Calculated properties

Q: What does DFT-r2SCAN give for Li2Ag2Au2InAl [P-4m2]?
A: The electric field gradient Vzz at Al is 0.37 ×10²¹ V/m², the EFG asymmetry parameter η at the Al site is 0.00, the magnitude of the Al quadrupole coupling constant is 1.33 MHz and the highest NQR transition frequency for Al is 0.398 MHz.

Task: estimate the DFT-r2SCAN result for Pd2BaSi [Cmcm].
Answer: electric field gradient Vzz at Ba -15.2 ×10²¹ V/m², EFG asymmetry parameter η at the Ba site 0.63, magnitude of the Ba quadrupole coupling constant 86.6 MHz, highest NQR transition frequency for Ba 46.0 MHz, electric field gradient Vzz at Pd 11.1 ×10²¹ V/m² and EFG asymmetry parameter η at the Pd site 0.43

Task: estimate the DFT-r2SCAN result for LaFe2Ga [Pmma].
Answer: electric field gradient Vzz at La 2.46 ×10²¹ V/m², EFG asymmetry parameter η at the La site 0.34, magnitude of the La quadrupole coupling constant 12.2 MHz, highest NQR transition frequency for La 2.59 MHz, electric field gradient Vzz at Ga 3.62 ×10²¹ V/m² and EFG asymmetry parameter η at the Ga site 0.47

Q: What does DFT-r2SCAN give for ZrBiSr2O6 [P2_1/c]?
A: The electric field gradient Vzz at Sr is -5.14 ×10²¹ V/m², the EFG asymmetry parameter η at the Sr site is 0.07, the magnitude of the Sr quadrupole coupling constant is 37.9 MHz, the highest NQR transition frequency for Sr is 6.31 MHz, the electric field gradient Vzz at Bi is 3.58 ×10²¹ V/m² and the EFG asymmetry parameter η at the Bi site is 0.96.